DFT results

Crystal  Space group  Method  Remark  Energy of mixing from Ti2NbPd and Ti2NbNi in the P4/mmm structure [meV/atom]
orthorhombic Ti₆Nb₃Ni₂Pd  Cmmm, #65  optB88-vdW  doubtful: it includes the strain energy of another functional's geometry  6.319